Computed values

hydroxyl-covered wurtzite-type ZnO(0001) bearing 5.6 bridge-bonded OH groups per square nanometer, surface O atom (bonded to H and Zn; accepting an H bond from O; 0.2 Å above the adsorbate-free surface's top heavy atom) beside the adsorbed product of the step O-H* + SnBr4 → O-SnBr3* + HBr, adsorbed at a surface density of 0.92 × 10¹⁴ per cm²
functional: r²SCAN+rVV10
remark: the slab has an unscreened polarization field; the product may have lower forms
oxygen–hydrogen bond length: 0.96 angstrom
oxygen–zinc bond length: 1.97 angstrom
d(H···A) of the H-bond accepted from O: 1.60 angstrom

2H-WSe2, complex formed by an oxygen dopant on a selenium site and the hydrogen interstitial (O(Se)–H(i)), 2H polytype, lattice parameters from experiment, C3v defect in the +1 charge state
functional: HSE06
oxygen–hydrogen bond distance in the defect center: 0.968 angstrom

a-SiO2 with F coverage of 4.1 nm⁻², O atom (bonded to H and P; donating an H bond to F) of intact adsorbed BuPO3H2, adsorbed at a surface density of 0.69 × 10¹⁴ per cm²
functional: r²SCAN+rVV10
remark: one small patch, and a learned potential made the glass; the surface is metastable, as it has a lower form
oxygen–hydrogen bond length: 0.97 angstrom
oxygen–phosphorus bond length: 1.56 angstrom
H···A contact length of the donated hydrogen bond (A = F): 1.72 angstrom
height z (z = 0 at the top heavy atom of the adsorbate-free surface): -1.3 angstrom

amorphous Ta2O5 surface with OH at an areal density of 4.7 nm⁻², O atom (in C4H14N2OZr; bonded to H and Zr; accepting an H bond from O, donating an H bond to O) of the adsorbed product of the step O-Zr(NMe2)3* + H2O → O-Zr(NMe2)2(OH)* + HNMe2 (earlier: Zr(NMe2)4 binds at O-H and loses NMe2 as HNMe2), adsorbed at a surface density of 0.79 × 10¹⁴ per cm²
functional: r²SCAN+rVV10
remark: one small patch, and a learned potential made the glass; the surface is metastable, as it has a lower form; one NMe2 had taken a further hydrogen beforehand, which the equation doesn't show; the product may have lower forms
oxygen–hydrogen bond length: 0.97 angstrom
oxygen–zirconium bond length: 1.95 angstrom
d(H···A) of the H-bond accepted from O: 2.03 angstrom
H···A contact length of the donated hydrogen bond (A = O): 1.90 angstrom
height z (z = 0 at the top heavy atom of the adsorbate-free surface): -0.4 angstrom

clean GaN(10-10) surface, O atom (in HO2; bonded to H and O, and to Ga of the surface; donating an H bond to N) of reacted H2O2 (split into HO2 (on Ga) and H (on N)), adsorbed at a surface density of 1.01 × 10¹⁴ per cm²
functional: r²SCAN+rVV10
remark: other products may be lower
oxygen–hydrogen bond length: 0.98 angstrom
r(O-O): 1.47 angstrom
O–Ga bond length to the surface: 2.10 angstrom
H···A contact length of the donated hydrogen bond (A = N): 2.29 angstrom
height z (z = 0 at the top heavy atom of the adsorbate-free surface): 1.6 angstrom